Computed values

compound	symmetry	system	theory	result	experiment
TiO2(B)	C2/m	(001) surface, 12.7 Å film	PBEsol	electron affinity 4.51 eV	TiO2 (rutile, P42/mnm): electron affinity 4 eV
(11-20)-oriented ordered Hf0.5Ti0.5N surface	P-6m2	t_film = 6.1 Å	PBEsol	work function 3.23 eV	-